Calculated properties

third intermediate in the aqueous cleavage of the Si-N bond of Si(NH2)3-NHSi(OH)3 (a cluster model of silicon nitride) by water, 3 further explicit waters, in pure water, associative path; at this point: adduct by ωB97M-V/SMD//B3LYP-D4 -> Si-N Wiberg bond order (bond to the leaving group) 0.49, q_IAO(central Si) 1.75 e, IAO charge on the leaving N -0.96 e, Wiberg index of the Si–O bond just formed 0.77
oxygen vacancy (V_O) in a-InGaZnO4, independent structural model 5 with 168 atoms by HISS (remark: a learned potential made the glass; not checked against measurements; corrected for the glass's own relaxation) -> activation energy for long-range migration out of the deepest trap site, charge +2 1.23 eV
α-cristobalite SiO2(101) at a coverage of 4.9 NH2 nm⁻², band of the bend of NH bonded to Hf and Si (one mode per cell) at the reacting site after the step N-H* + Hf(NEtMe)4 → N-Hf(NEtMe)3* + HNEtMe, simulation cell of 1.6 nm² by r²SCAN+rVV10 (remark: such values missed their lab check in r2SCAN+rVV10; one of several forms of this termination; the product may have lower forms) -> wave number (harmonic) 1053 cm-1
Langmuir–Hinshelwood step cyclo[C(C(CH3)2)CHCHC(CH3)(O)CHCH](a) + O(a) → cyclo[C(C(CH2)(CH3))CHCHC(CH3)(O)CHCH](a) + OH(a) over Ru(10-11) by harmonic transition-state theory on optB88-vdW//rev-vdW-DF2 (remark: the same calculation in rev-vdW-DF2 missed its lab check on barriers) -> log10 k_fwd (s⁻¹ per site, unit coverages) at 200 °C 0.3, log10 k_fwd (s⁻¹ per site, unit coverages) at 300 °C 2.5, log10 k_fwd (s⁻¹ per site, unit coverages) at 400 °C 4.1, log10 of the backward rate constant in site⁻¹ s⁻¹ at 300 °C and unit coverages 3.2
wurtzite Al0.75Sc0.25N with Zr on 6.25% of the cation sites and compensating vacancies on 2.08% of the cation sites, stress-free, one quasi-random Al32Sc12Zr3N48 cell by hybrid DFT (HSE06) (remark: the same calculation in r2SCAN+rVV10 missed its lab check) -> piezoelectric coupling coefficient kt^2 21.0 %
TS of the oxidative addition RhCl(CO)2(g) + Si2H6(g) → Rh(SiH3)2Cl(CO)2(g), singlet reaction channel by ωB97X-D3(BJ) -> r_Si–Si (bond being broken) 2.44 Å, Mayer BO (Si-Si, breaking) 0.70, Rh-Si distance (shorter forming bond) 2.43 Å, Rh-Si Mayer bond order (shorter forming bond) 0.46, Rh-Si distance (longer forming bond) 2.59 Å, Rh-Si Mayer bond order (longer forming bond) 0.41
HBr/Ge(100) at a coverage of 4.7 HBr per nm², starting from the clean p(2×2) buckled-dimer surface, reaction HBr(g) → HBr(surface, split or whole), cell area 1.28 nm² by HSE06//r²SCAN+rVV10 (remark: r2SCAN+rVV10 missed its lab check on metals; a rebuilt layer, which a real surface needn't reach) -> ΔEr averaged over coverage from 0 to this value -1.40 eV, coverage-averaged reaction energy, 3.1 nm⁻² → this coverage -0.28 eV
3C-silicon carbide [F-43m, no. 216], As interstitial (As(i)), q = +5, defect density 1×10²⁰ cm⁻³, without phonon-carrier scattering by PBEsol (partly with r²SCAN force constants) + T-matrix and Boltzmann transport (remark: the same calculation in r2SCAN missed its lab check on dopants that give free carriers; the defect's scattering is probably a little low; may not be converged in the phonon mesh) -> lattice contribution to the thermal conductivity at 200 K 217 W/(m·K), lattice contribution to the thermal conductivity at 400 K 120 W/(m·K), lattice contribution to the thermal conductivity at 600 K 88.0 W/(m·K)
amorphous In-Ga-Zn-O (In:Ga:Zn = 1:3:6), Zn atom (bonded to 5 O at 1.94 to 2.28 Å), defect-free, melt-quenched sample 2 by LAK on r²SCAN geometries (remark: such values missed their lab check; a learned potential made the glass) -> QCC C_Q for Zn-67 22.0 MHz
pair of neutral Ru and Ag atoms in vacuum, lowest electronic state found, relative to the separated-atom limit by scalar-relativistic MP2 (remark: not checked against measurements) -> interaction energy at a separation of 0.4 Å 5648.0 eV, interaction energy at a separation of 0.45 Å 4026.4 eV, interaction energy at a separation of 0.6 Å 1698.0 eV, interaction energy at a separation of 0.7 Å 982.5 eV, interaction energy at a separation of 0.8 Å 566.6 eV, interaction energy at a separation of 0.9 Å 336.9 eV
pristine Mo(110), surface Mo atom (bonded to 10 Mo, and to 2 Si of the adsorbate; 0.2 Å above the adsorbate-free surface's top heavy atom) beside the adsorbed product of the step Si2H6 → SiH3* + SiH3*, coverage 0.89 × 10¹⁴ cm⁻² by r²SCAN ΔSCF on r²SCAN+rVV10 geometries (remark: its lab check passed, but had no case like this; the product may have lower forms) -> Mo 3d5/2 BE (vs. EF, one-point calibration to experiment) 227.73 eV, Mo 3d5/2 binding energy shift relative to the substrate peak -0.17 eV, ΔBE_initial(Mo 3d5/2) vs. substrate peak -0.15 eV, core-hole screening contribution to the Mo 3d5/2 BE shift relative to the substrate signal -0.02 eV
a shorted capacitor of tetragonal (P4mm) KNbO3 (001) between Pt(001) electrodes, 17 cation planes thick, ending in KO, fcc Pt strained to fit the film, abrupt single-domain model, planes counted from the interface that the polarization points away from by r²SCAN+rVV10 (remark: not checked against measurements) -> N(EF) in cation plane 1 0.026 per eV per cation, N(EF) in cation plane 2 0.028 per eV per cation, N(EF) in cation plane 3 0.00095 per eV per cation, N(EF) in cation plane 4 0.0019 per eV per cation, N(EF) in cation plane 5 3.2e-05 per eV per cation, N(EF) in cation plane 6 0.00017 per eV per cation
Pca2₁ Hf0.5Zr0.5O2 with In on 3.12% and Ta on 3.12% of the cation sites, unstressed, a single quasi-random Hf15Zr15InTaO64 supercell, uniform P reversal in which polar and spacer layers trade places by r²SCAN+rVV10 (remark: another path to the same state is lower) -> volume per cation site (TS) 35.68 Å^3, theoretical bandgap (at the transition state) 4.65 eV
Cd-doped GaN (P63mc, 6.25% of Ga sites substituted, 2.7×10²¹ cm⁻³), periodically doped with neutral impurities, r2SCAN cell parameters from before doping, excluding SOC by DFT (r2SCAN) (remark: not checked against measurements; its carriers are neither clearly free nor bound) -> ΔEC on doping (host-core aligned) 0.023 eV, retained spectral weight at the conduction band minimum (CBM) 99 %, Cd share of the CB edge 3.0 %, energy of the minority-spin conduction band edge relative to the majority-spin edge 0.048 eV
the gas-phase dissociation YMe2(OH)⁺ → YMe2⁺ + OH by ωB97M-V//ωB97X-D3(BJ) (remark: not checked against measurements) -> dissociation energy (T = 0 K) 3.42 eV
the gas-phase silylation RhCl(PF3)2 + SiH4 → Rh(SiH3)(PF3)2 + HCl by CCSD(T)//ωB97X-D3(BJ) (remark: not checked against measurements) -> enthalpy of reaction at 298 K 47.5 kJ/mol